formula  symmetry  system  theory  remark  result
Mg5Y  P2/m  -  PBEsol  -  atomic volume 24.0 A^3/atom
Ti2Si2TeSe  P4mm  -  PBEsol  -  calculated bandgap 0.00 eV
B7NP6  I-4m2  -  GFN1-xTB (tight binding)  -  calculated minimum vertical band gap 2.086 eV
Fe3GaSn2  No. 191  -  PBEsol+DMFT  -  maximum long-time d-shell magnetic moment in the paramagnetic phase 1.695 μB; largest equal-time local magnetic moment of any d shell 2.280 μB; quasiparticle mass renormalisation 4.446
Cl6InK2Sc  No. 148  -  DD-r²SCANH  -  calculated bandgap 5.31 eV
PdSiSr  No. 194  -  PET-MAD-S 1.6 (machine-learned potential)  without LO-TO splitting  highest phonon wavenumber at q = 0 (without LO–TO splitting) 311 cm-1
GaNi4Y  No. 65  -  PBEsol  -  formation energy from the elements -0.51 eV per atom
B2 RuV  No. 221  (110) in-plane biaxial strain of -1.5%  r2SCAN  -  volumetric mass density 9.608 g/cc; ⟨d_NN⟩ 2.547 angstrom; shortest Ru nearest-neighbour distance 2.547 angstrom; distance from Ru to its farthest first-shell neighbor 2.603 angstrom; lattice strain perpendicular to the (110) planes 1.684 %
BrCdCl3K2  No. 8  -  PBEsol  -  mean electronic dielectric constant ε_∞ 3.020; direction-averaged n(0) 1.738
Cd2Mg2S3Se  No. 25  at a pressure of 3 GPa  optPBE-vdW  -  atomic volume 24.3 A^3/atom
F4O2OsRb2  No. 12  -  PBEsol  doubtful  ε(0) 8.6
La2Ni2AsSb  Amm2  -  PBEsol  -  atomic volume 21.5 A^3/atom
WC-type BRu  -  -  TM  -  D(E) averaged from about 0.2 eV below to about 0.2 eV above E_F 0.267 states/eV per atom; ⟨v_F⟩ 6.738 10⁵ m/s
ordered MgS0.8Te0.2  No. 119  -  PBEsol  without LO-TO splitting  highest phonon wavenumber at q = 0 (without LO–TO splitting) 380 cm-1
Ga4MnRe3Si4  No. 107  +1.5% uniaxial strain parallel to [110]  r2SCAN  -  unit-cell parameter a 4.494 angstrom; lattice parameter c 15.93 angstrom; volumetric mass density 10.38 g/cc; ⟨d_NN⟩ 2.531 angstrom; shortest Ga nearest-neighbour distance 2.571 angstrom; distance from Ga to its farthest first-shell neighbor 3.207 angstrom
GaLaSe2  No. 4  -  r²SCAN+D3(BJ)  doubtful: it includes the strain energy of another functional's geometry  formation energy from the elements -1.57 eV per atom